GGA-PBEsol run on Cd₂SnS₃ (space group P-3m1, #164) finished: second-order elastic constant C44 = 36.11 GPa, Voigt-Reuss-Hill Poisson ratio ν_VRH = 0.318, v_L (polycrystal) = 4.484 km/s, S-wave velocity of the polycrystalline material = 2.317 km/s, elastic Debye temperature θ_D = 279.7 K
MACE-MPA-0 (machine-learned potential) run on SrLa2HfO6 (space group R3) finished: second-order elastic constant C44 = 45.61 GPa, Voigt-Reuss-Hill Poisson ratio ν_VRH = 0.306, v_L (polycrystal) = 5.107 km/s, S-wave velocity of the polycrystalline material = 2.698 km/s, elastic Debye temperature θ_D = 354.4 K
MACE-MPA-0 (machine-learned potential) run on ordered BeMgS₀.₅Te₁.₅ (space group P-4m2, #115) finished: second-order elastic constant C44 = 7.95 GPa, Voigt-Reuss-Hill Poisson ratio ν_VRH = 0.379, v_L (polycrystal) = 4.099 km/s, S-wave velocity of the polycrystalline material = 1.811 km/s, elastic Debye temperature θ_D = 206.4 K
MACE-MPA-0 (machine-learned potential) run on BaInGaTe4 (space group P-42m) finished: second-order elastic constant C44 = 12.98 GPa, Voigt-Reuss-Hill Poisson ratio ν_VRH = 0.222, v_L (polycrystal) = 2.553 km/s, S-wave velocity of the polycrystalline material = 1.527 km/s, elastic Debye temperature θ_D = 148.9 K